Computed values

[r2SCAN] BeCaCu4 in No. 187: magnetic moment = 0.00 μB per atom
[r2SCAN+rVV10] H3IrLu2 in No. 71: magnetic moment = 0.00 μB per atom
[r2SCAN+rVV10] Ga2S3 in Imm2: magnetic moment = 0.00 μB per atom
[r2SCAN+rVV10] Br6CeCs2 in No. 164: magnetic moment = 0.00 μB per atom
[r2SCAN+rVV10] Rb2HfI6 in P-3m1: magnetic moment = 0.00 μB per atom
[r2SCAN+rVV10] I2NbTaTe2 in No. 12: magnetic moment = 0.00 μB per atom
[vdW-DF-cx] 2H-MoTe2 in P63/mmc: magnetic moment = 0.00 μB per atom
[r2SCAN] Mg2PdSi in No. 216: magnetic moment = 0.00 μB per atom
[r2SCAN] tetragonal AgGaS2: magnetic moment = 0.00 μB per atom
[r2SCAN+rVV10] NaNbTe2 in No. 187: magnetic moment = 0.00 μB per atom
[r2SCAN] CeRuSi3 in No. 107 (remark: the magnetic order is undecided): magnetic moment = 0.14 μB per atom
[r2SCAN] BF3Mg3O3 in No. 176: magnetic moment = 0.00 μB per atom
[r2SCAN] Pd2Sb in No. 194: magnetic moment = 0.00 μB per atom
[r2SCAN] MgZnSiP3 in Cc: magnetic moment = 0.00 μB per atom
[PBEsol] RhTe in No. 194: magnetic moment = 0.00 μB per atom
[r2SCAN] Ca2Ge2In in No. 127: magnetic moment = 0.00 μB per atom
[r2SCAN] Hf2Ni in No. 140: magnetic moment = 0.00 μB per atom
[HSE06] cubic perovskite CsCaF3 in Pm-3m: magnetic moment = 0.00 μB per atom
[r2SCAN] Ac3CuGeO7 in No. 173: magnetic moment = 0.00 μB per atom
[r2SCAN] CuGaZn in No. 216: magnetic moment = 0.00 μB per atom
[r2SCAN] double perovskite Cs2AgInF6 in Fm-3m: magnetic moment = 0.00 μB per atom
[r2SCAN+D4] LiPH2Se2 in C2/m: magnetic moment = 0.00 μB per atom
[r2SCAN+rVV10] AlMnSi in No. 43: magnetic moment = 0.00 μB per atom
[r2SCAN] GeLa3N in No. 62: magnetic moment = 0.32 μB per atom
[r2SCAN+rVV10] AgAlS2 in No. 156: magnetic moment = 0.00 μB per atom
[r2SCAN] Na2Sn2O5 in Cmcm: magnetic moment = 0.00 μB per atom
[r2SCAN] Cu2InSc2 in No. 127: magnetic moment = 0.00 μB per atom
[r2SCAN] Al3AsS2Se in No. 6: magnetic moment = 0.00 μB per atom
[r2SCAN] BeLiPSi2 in No. 156: magnetic moment = 0.00 μB per atom
[r2SCAN] CsAc2CuSeS3 in Cmcm: magnetic moment = 0.00 μB per atom
[r2SCAN] Na2S4SnSr in No. 121: magnetic moment = 0.00 μB per atom
[r2SCAN+rVV10] CsI2K5O2 in No. 123: magnetic moment = 0.00 μB per atom